Simulation summary

1. amorphous InGaZnO4 with a low mass density of 4.75 g cm⁻³, Ga atom (bonded to 4 O at 1.81 to 1.87 Å), defect-free, melt-quenched sample 7: LAK on r2SCAN geometries (remark: such values missed their lab check; a learned potential made the glass) quadrupole coupling C_Q of ⁷¹Ga -12.3 MHz
2. amorphous Ga2O3, Ga atom (with a share of the trapped electrons; neighbours O at 1.85, 1.92 and 1.97 Å; nearest metal Ga at 2.41 Å; 2.47 Å from the defect) at interstitial H (charge -1; as a hydroxyl; nearest metals Ga at 2.4 Å, Ga at 2.5 Å, Ga at 2.5 Å, Ga at 2.6 Å and Ga at 2.9 Å): r²SCAN (remark: such values missed their lab check; a learned potential made the glass; metals trap two of the electrons, and in HSE06 such forms are almost never as stable as charge +1) quadrupole coupling C_Q of ⁷¹Ga -30.0 MHz, field-gradient asymmetry η 0.70